First-principles data

We ran ωB97M-V/C-PCM//B3LYP-D4 on the aqueous cleavage of the In-O bond of In(OH)2(H2O)-OIn(OH)2(H2O) (a cluster model of In2O3) by F⁻ (3 further explicit waters, etchant at 1 mol/L, a path on which the metal first binds the new group) (remark: this method missed its lab check; the change with temperature is unreliable; the metal has fewer neighbors than in many solids, so may react far more easily than its film; the metal may hold too few waters; ωB97M-V's barriers on metals are below measured ones; forms with a further bridge, which can be much lower, were left out) and found that its log10(k_Eyring/s⁻¹) per bond at 80 °C with 1 mol/L etchant is 7.1.
When S diffusion along the Σ13 (320)[001] symmetric tilt grain boundary in fcc Cu is calculated with DFT-r2SCAN (remark: this method missed its lab check), the S–V pair migration energy along [001] (Cu sites) is 0.66 eV and the S–V pair migration energy along [2-30] (Cu sites) is 1.27 eV.
When gaseous TiCpH3 (name: (cyclopentadienyl)trihydridotitanium) is calculated with binary-encounter-Bethe (BEB) theory on G0W0 levels//ωB97X-D3(BJ) (remark: not checked against measurements), the total electron-impact ionization cross section at 10 eV is 0.0525 Å², the total electron-impact ionization cross section at 12 eV is 1.19 Å², the total electron-impact ionization cross section at 15 eV is 3.25 Å², the total electron-impact ionization cross section at 20 eV is 6.99 Å², the total electron-impact ionization cross section at 30 eV is 12.2 Å² and the total electron-impact ionization cross section at 50 eV is 16.1 Å².
When the H(i)–La(Zr) pair in HfZrO4 (space group #7) (polar orthorhombic phase, Hf and Zr in alternate (001) planes, charge -1, spin 1/2, about C1 symmetry, nucleus: H with 1 O at 0.97 Å, 1 Hf at 2.36 Å, 1 Zr at 2.43 Å and 1 La at 2.94 Å, part of the defect, 2.43 Å from the atom with the most spin) is calculated with PBEsol on HSE06 geometries (remark: this charge is never the stable one), the isotropic component of the ¹H hyperfine tensor is 4.00 MHz, the T(¹H) (A∥ = A_iso + 2T) is 1.81 MHz and the net spin within the atom's Voronoi cell is 0.005 electrons.